Simulation summary

## rutile-type TiO2 with 1 C substituted for Ti per 16 formula units, stress-free, space group Cm, the ideal rutile cell's axes a ≤ b
DFT-LDA results
remark: not checked against measurements
a-axis length: 4.552 angstrom
b-axis lattice constant: 4.571 angstrom
cell parameter along the c axis: 2.917 angstrom
V/f.u.: 30.35 Å³
largest departure of a unit-cell angle from 90°: 0.3 deg

## amorphous-phase SiO2, θ(F) = 4.1 nm⁻², ligand transfer F* + SOCl2 → Cl* + SOFCl, which hands Cl to a top Si atom (originally bonded to 3 O and 1 F), 1.45 nm² cell
rev-vdW-DF2//r2SCAN+rVV10 results
remark: not checked against measurements; one patch of a glass that a learned potential made; the surface is metastable, as it has a lower form
reactant adsorption energy before reaction (negative means binding): -0.41 eV
reaction energy from the separated reactants to the separated products: 0.54 eV
reaction energy from the separated reactants to the adsorbed products, before desorption: 0.29 eV
ΔE_des of the gaseous product: 0.25 eV

## α-Al2O3, oxygen-site vacancy paired with an oxygen-site vacancy, net spin 1 μB at charge -1 and 0 μB at charge -2
hybrid DFT (HSE06) results
remark: such barriers missed their lab check, and real ones can be far lower
classical barrier to electron trapping by the defect in charge state -1, from configuration-coordinate curves: 0.05 eV
Eb (Marcus), electron capture, q = -1: 0.05 eV

## silicon-rich hydrogenated amorphous silicon nitride (SiN:H) with 13% H (modelled as Si52N56H16), one H2 molecule, at one cell's bottleneck, in a ring of 9 Si and 5 N atoms, centred 1.3 Å from the nearest atom of the undisturbed glass, closest contact H to H 1.91 Å
transition-state theory on r2SCAN+rVV10 results
remark: not checked against measurements; the glass is a bond-switching model; uncertain by an order of magnitude or more; a real film may be far more permeable
decadic logarithm of the gas permeability coefficient in mol·m⁻¹·s⁻¹·Pa⁻¹ for that cell at infinite dilution and 25 °C: -35.4
decadic logarithm of the gas permeability coefficient in mol·m⁻¹·s⁻¹·Pa⁻¹ for that cell at infinite dilution and 200 °C: -27.3
decadic logarithm of the gas permeability coefficient in mol·m⁻¹·s⁻¹·Pa⁻¹ for that cell at infinite dilution and 400 °C: -23.2